{"compound": "indium orthovanadate", "space_group": "No. 88", "system": "under +4.5% shear between [100] and [001]", "method": "GLLB-SC", "theoretical Eg [eV]": 3.33}
{"compound": "CaSbAsO6", "space_group": "P312", "method": "evGW0@r²SCAN", "theoretical direct gap Eg,dir [eV]": 6.317}
{"compound": "AlCuCr", "space_group": "No. 107", "method": "mBEEF", "remark": "not the ground state; doubtful", "density of states N(E) averaged over approximately EF ± 0.2 eV [states/eV per atom]": 0.560, "Fermi-surface average of vF [10⁵ m/s]": 3.057}
{"compound": "Sn₅Ge₁₀Pb", "space_group": "No. 156", "system": "+2% (0001) biaxial strain", "method": "HSE06 hybrid DFT", "density of states N(E) averaged over approximately EF ± 0.4 eV [states/eV per atom]": 0.059}